Within r²SCAN, Y2PtAg (Pmc21) is found to have an average volume of yttrium atoms by Bader partitioning of 16.4 Å^3, an average volume of platinum atoms by Bader partitioning of 32.0 Å^3 and an average volume of silver atoms by Bader partitioning of 27.9 Å^3.

Within r2SCAN+rVV10, K2SrInAs2 (Pmc21) is found to have an average volume of potassium atoms by Bader partitioning of 23.1 Å^3, an average volume of strontium atoms by Bader partitioning of 21.0 Å^3, an average volume of indium atoms by Bader partitioning of 29.6 Å^3 and an average volume of arsenic atoms by Bader partitioning of 42.2 Å^3.

Within r2SCAN+U, KSrNpO4 (I4mm) is found to have an average volume of potassium atoms by Bader partitioning of 19.3 Å^3, an average volume of strontium atoms by Bader partitioning of 19.2 Å^3, an average volume of neptunium atoms by Bader partitioning of 14.8 Å^3 and an average volume of oxygen atoms by Bader partitioning of 17.1 Å^3.

CaRuGe2 (P21/m) was studied in r²SCAN, where its average volume of calcium atoms by Bader partitioning equals 14.3 Å^3, its average volume of ruthenium atoms by Bader partitioning equals 20.9 Å^3 and its average volume of germanium atoms by Bader partitioning equals 22.0 Å^3.

Zr2CoAu (Amm2) was studied in r²SCAN, where its average volume of zirconium atoms by Bader partitioning equals 14.8 Å^3, its average volume of cobalt atoms by Bader partitioning equals 19.7 Å^3 and its average volume of gold atoms by Bader partitioning equals 25.1 Å^3.

Within r2SCAN+rVV10, Sr2PdZn (R3m) is found to have an average volume of strontium atoms by Bader partitioning of 35.8 Å^3, an average volume of palladium atoms by Bader partitioning of 34.7 Å^3 and an average volume of zinc atoms by Bader partitioning of 24.6 Å^3.

Rb2LiTiCl6 (C2/m) was studied in r2SCAN+U+rVV10, where its average volume of rubidium atoms by Bader partitioning equals 27.8 Å^3, its average volume of lithium atoms by Bader partitioning equals 3.4 Å^3, its average volume of titanium atoms by Bader partitioning equals 9.3 Å^3 and its average volume of chlorine atoms by Bader partitioning equals 30.4 Å^3.

Na2Cu(NO3)4 (P21/c) was studied in r2SCAN+U, where its average volume of sodium atoms by Bader partitioning equals 8.7 Å^3, its average volume of copper atoms by Bader partitioning equals 10.5 Å^3, its average volume of nitrogen atoms by Bader partitioning equals 5.7 Å^3 and its average volume of oxygen atoms by Bader partitioning equals 15.1 Å^3.

Ca2ScNbO6 (C2/m) was studied in r²SCAN, where its average volume of calcium atoms by Bader partitioning equals 12.0 Å^3, its average volume of scandium atoms by Bader partitioning equals 8.1 Å^3, its average volume of niobium atoms by Bader partitioning equals 8.7 Å^3 and its average volume of oxygen atoms by Bader partitioning equals 13.7 Å^3.

CaTiTeO6 (P-31c) was studied in r²SCAN, where its average volume of calcium atoms by Bader partitioning equals 12.4 Å^3, its average volume of titanium atoms by Bader partitioning equals 6.8 Å^3, its average volume of tellurium atoms by Bader partitioning equals 8.4 Å^3 and its average volume of oxygen atoms by Bader partitioning equals 14.6 Å^3.

V3Au2 (I4/mmm) was studied in r²SCAN, where its average volume of vanadium atoms by Bader partitioning equals 12.2 Å^3 and its average volume of gold atoms by Bader partitioning equals 19.7 Å^3.

MgZr2Ni9 (P4/mmm) was studied in r²SCAN, where its average volume of magnesium atoms by Bader partitioning equals 4.8 Å^3, its average volume of zirconium atoms by Bader partitioning equals 12.0 Å^3 and its average volume of nickel atoms by Bader partitioning equals 13.4 Å^3.

Cu3Al (R-3m) was studied in r²SCAN, where its average volume of copper atoms by Bader partitioning equals 13.3 Å^3 and its average volume of aluminum atoms by Bader partitioning equals 8.8 Å^3.

A-site-ordered perovskite LaCu3Mn4O12 was studied in r2SCAN+U, where its average volume of lanthanum atoms by Bader partitioning equals 15.1 Å^3, its average volume of copper atoms by Bader partitioning equals 9.4 Å^3, its average volume of manganese atoms by Bader partitioning equals 6.8 Å^3 and its average volume of oxygen atoms by Bader partitioning equals 10.5 Å^3.

Within r2SCAN+U, AgCu3F9 (P21) is found to have an average volume of silver atoms by Bader partitioning of 14.3 Å^3, an average volume of copper atoms by Bader partitioning of 8.3 Å^3 and an average volume of fluorine atoms by Bader partitioning of 12.8 Å^3.

K2Co(SeO3)2 (C2/m) was studied in r2SCAN+U, where its average volume of potassium atoms by Bader partitioning equals 18.2 Å^3, its average volume of cobalt atoms by Bader partitioning equals 9.6 Å^3, its average volume of selenium atoms by Bader partitioning equals 13.9 Å^3 and its average volume of oxygen atoms by Bader partitioning equals 14.9 Å^3.